- rock-salt sodium bromide, (001) biaxial strain, ε$_∥$ = -3.6%, ε$_⊥$ = 0: PBE+D3(BJ) mean electron mass 0.31 electron masses
- tetragonal ordered Ga$_{0.5}$Al$_{0.5}$P [P$\bar{4}$m2]: RPBE mean electronic relative permittivity 8.907
- ZrPtS4 [P2/m]: PET-OMAD-S+D3(BJ) (machine-learned potential) lowest optical phonon at the zone centre (negative if imaginary) -92.96 cm⁻¹
- monoclinic ordered TiSi$_{0.875}$Ge$_{0.125}$ [P2/m], -2.4% uniaxial strain parallel to [100]: GGA-PBE longest distance from Si to its first shell of neighbours 2.839 Å, mean transverse strain 0.733 %
- orthorhombic SnPbSTe [Pmn2$_1$], under biaxial strain of -3% in the (010) plane: GGA-PBE computed band gap 0.00 eV
- tetragonal Pb$_2$ZrHfO$_6$ [P4mm], keeping the Pb$_2$ZrTiO$_6$ lattice: GGA-PBE mean distance to the nearest neighbour 2.114 Å, mean distance from the Hf site to its first shell of neighbours 1.954 Å
- trigonal AuCu$_2$ [P$\bar{3}$m1], -3% uniaxial strain parallel to [0001]: revPBE lowest optical phonon at the zone centre (negative if imaginary) 78.89 cm⁻¹
- cubic HfNiSi [F$\bar{4}$3m], under biaxial strain of -2.25% in the (001) plane: HSE computed smallest direct gap 1.449 eV